Calculated properties

With harmonic transition-state theory on RPBE//rev-vdW-DF2, we obtain for Ti(CH$_3$)Cl$_3$* → TiCl$_3$* + CH$_3$* on Si/Ti-terminated Ti$_5$Si$_3$(0001) (remark: a stray imaginary mode, so a lower structure may lie near; the program warned about an electronic state; it probably has a faster way to split) a log10 of the reactive sticking coefficient at 300 °C of 0.0.

With harmonic transition-state theory on RPBE//rev-vdW-DF2, we obtain for the elementary reaction Si$_2$Cl$_6$* → SiCl$_2$SiCl$_3$* + Cl* on the Si-terminated (111) surface of C54-phase TiSi$_2$ at a preadsorbed I coverage of 5.1 nm⁻² (periodic surface cell of 1.36 square nanometres) (remark: the layer rearranges into a higher form than its reference, and a lower one may exist; only an estimate, as no saddle converged; may be too fast, as any rise to the separated fragments isn't counted) a log₁₀ of the reaction probability per gas-surface collision at 300 °C, without blocking by the layer of -40.5.

Calculations on cleavage of Si$_2$H$_6$* to 2 SiH$_3$* on Si-terminated NiSi$_2$(111) at 1.7 PF$_3$ nm⁻² precoverage (periodic surface cell of 1.15 square nanometres) with harmonic transition-state theory on RPBE//rev-vdW-DF2 (remark: only an estimate, as no saddle converged) yield a log₁₀ of the reaction probability per gas-surface collision at 300 °C, without blocking by the layer of -14.2.

With harmonic transition-state theory on RPBE//rev-vdW-DF2, we obtain for the reaction Co(iPr-dad)2* → Co(CH3CH(CH3)NCHCNCH(CH3)CH3)(iPr-dad)* + H* on Co/Si-terminated CoSi(100) precovered with 3.8 I per nm² (1.56 nm² cell, iPr-dad: 1,4-diisopropyl-1,4-diazabutadiene) (remark: the search may have missed a lower arrangement of the layer; any barrier to entering the layer is left out; may be too fast, as any rise to the separated fragments isn't counted) a log₁₀ of the reaction probability per gas-surface collision at 300 °C, without blocking by the layer of -25.5.

With harmonic transition-state theory on r2SCAN+rVV10//rev-vdW-DF2, we obtain for the step HCOOH* → CHOH* + O* on p-cymene-precovered Ru(0001) (0.6 p-cymene/nm²) (1.59 nm² cell, cymene: p-cymene) (remark: the same calculation in rev-vdW-DF2 missed its lab check on clean surfaces' barriers; any barrier to entering the layer is left out) a log₁₀ of the reaction probability per gas-surface collision at 300 °C, without blocking by the layer of -0.4.

With harmonic transition-state theory on RPBE//rev-vdW-DF2, we obtain for the splitting of surface-bound WOF$_4$ into adsorbed WF$_4$ and one oxygen adatom on the silicon-terminated (112) face of tetragonal WSi$_2$ precovered with 5.6 iodine atoms per square nanometer (periodic surface cell of 1.24 square nanometres) (remark: the layer has a lower arrangement that the search missed; the surface itself rearranges; the layer rearranges into a higher form than its reference, and a lower one may exist; may include a further rebuilding of the surface; DFT didn't follow the whole path; may be too fast, as any rise to the separated fragments isn't counted) a log₁₀ of the reaction probability per gas-surface collision at 300 °C, without blocking by the layer of -41.0.

With harmonic transition-state theory on r2SCAN+rVV10//rev-vdW-DF2, we obtain for the splitting of surface-bound SiH$_2$I$_2$ into adsorbed SiH$_2$I and one iodine adatom on the silicon-terminated (112) face of tetragonal MoSi$_2$ precovered with 8.1 chlorine atoms per square nanometer (periodic surface cell of 1.24 square nanometres) (remark: the same calculation in rev-vdW-DF2 missed its lab check on clean surfaces' barriers; the layer has a lower arrangement that the search missed; the surface itself rearranges; the layer rearranges into a higher form than its reference, and a lower one may exist; may include a further rebuilding of the surface; the barrier may be too low, as DFT didn't follow the whole path) a log₁₀ of the reaction probability per gas-surface collision at 300 °C, without blocking by the layer of -21.6.

With harmonic transition-state theory on r2SCAN+rVV10//rev-vdW-DF2, we obtain for the reaction HCOOH* → HCO* + OH* on Rh(111) precovered with 1.9 (EtCp) per nm² (1.57 nm² cell) (remark: the same calculation in rev-vdW-DF2 missed its lab check on clean surfaces' barriers; any barrier to entering the layer is left out; the slab's lower magnetic state isn't used) a log₁₀ of the reaction probability per gas-surface collision at 300 °C, without blocking by the layer of -0.4.

With harmonic transition-state theory on rev-vdW-DF2, we obtain for the formation of NH$_2$NH* and H* from N$_2$H$_4$* on the Ir(111) slab with EtCp preadsorbed at a surface density of 1.9 nm⁻² (periodic surface cell of 1.61 square nanometres) (remark: this method missed its lab check on clean surfaces' barriers; any barrier to entering the layer is left out) a log₁₀ of the reaction probability per gas-surface collision at 300 °C, without blocking by the layer of 0.0.

Calculations on Al(CH$_3$)$_3$* dissociation into Al(CH$_3$)$_2$* and CH$_3$* on Cl-precovered Mo(110) (5.3 Cl/nm²) (periodic surface cell of 1.12 square nanometres) with harmonic transition-state theory on optB88-vdW//rev-vdW-DF2 (remark: the same calculation in rev-vdW-DF2 missed its lab check on clean surfaces' barriers; the layer rearranges into a higher form than its reference, and a lower one may exist; may be too fast, as any rise to the separated fragments isn't counted) yield a log₁₀ of the reaction probability per gas-surface collision at 300 °C, without blocking by the layer of 0.0.

With harmonic transition-state theory on optB88-vdW//rev-vdW-DF2, we obtain for the reaction RuCl2(CO)3* → RuCl2(CO)2* + CO* on Ru/Si-terminated CsCl-type RuSi(110) precovered with 16.5 Ru per nm² (periodic surface cell of 0.97 square nanometres) (remark: the same calculation in rev-vdW-DF2 missed its lab check on clean surfaces' barriers; the surface itself rearranges; the program warned about an electronic state; may be too fast, as any rise to the separated fragments isn't counted) a log10 of the reactive sticking coefficient at 300 °C of 0.0.

Calculations on adsorbed Si$_3$H$_8$ splitting into adsorbed SiH$_3$SiH$_2$ and adsorbed SiH$_3$ on the Si-terminated (10$\bar{1}$2) facet of NbSi$_2$, precovered with 7.8 CH$_3$O nm⁻² (periodic surface cell of 1.53 square nanometres) with harmonic transition-state theory on optB88-vdW//rev-vdW-DF2 (remark: the same calculation in rev-vdW-DF2 missed its lab check on clean surfaces' barriers; the surface itself rearranges; only an estimate, as no saddle converged) yield a log₁₀ of the reaction probability per gas-surface collision at 300 °C, without blocking by the layer of -20.6.